## monoclinic AlNbO₄
DFT-HSE06 results
volume per atom: 11.7 Å^3/atom

## HgPtCl₆ (#12)
rVV10 results
minimum optical phonon frequency ω_min at the Γ point (imaginary modes negative): 43.78 1/cm

## Sr₂Ni₂As₂N (#12), tin substitutional on arsenic, 1 in 8
DFT-r2SCAN results
cell length a: 11.75 Å
unit cell dimension b: 3.994 Å
lattice parameter c: 7.100 Å
⟨d⟩ from the doped site to its 3 NNs: 2.522 Å
relative change in volume per atom: 1.903 %

## NbCu₂ (#194), neutral missing copper atom (site 1 of 2), 36-atom cell
DFT-HSE06 results
density of states N(E) averaged over approximately E_F ± 0.4 eV: 0.839 states/eV per atom

## β-Mg₂SiO₄, chromium substitutional on silicon, 1 in 4
DFT-PBEsol results
energy of substitution: 3.57 eV

## A15 Nb₃Si (#223), platinum substitutional on niobium, 1 in 24
HISS results
density of states N(E) averaged over approximately E_F ± 0.4 eV: 0.630 states/eV per atom

## Sc4Pd2Ag (R-3m), (0001) surface, 14.8 Å film
DFT-HSE06 results
work function: 2.76 eV

## V2GaC (P63/mmc), Nb substituting for Ga, 1 in 8
DFT-r2SCAN results
cell length a: 2.906 Å
lattice parameter c: 12.98 Å
⟨d⟩ from the doped site to its 12 NNs: 2.833 Å
relative change in volume per atom: 0.833 %